amorphous InGaZnO4 generated with a cooling rate of 3 K/ps, O atom (bonded to 1 In, 1 Ga and 2 Zn; 2.98 Å from the defect) at an O vacancy (charge 0; the missing O was bonded to 1 In and 2 Ga; nearest metals Ga at 1.5 Å, Ga at 1.7 Å, In at 2.4 Å, In at 3.2 Å and Ga at 3.6 Å) / LAK on r2SCAN geometries (remark: such values missed their lab check; a learned potential made the glass) / quadrupole coupling C_Q of ¹⁷O 3.05 MHz